Calculated properties

At the r2SCAN with HSE06 band edges level, a Mn atom occupying a Si lattice site (Mn_Si) in zincblende GeSi in F-43m (remark: such peaks were too low in GaN; this method missed its lab check on levels) shows an emission peak if radiative (hole capture at charge -1) of 0.48 eV.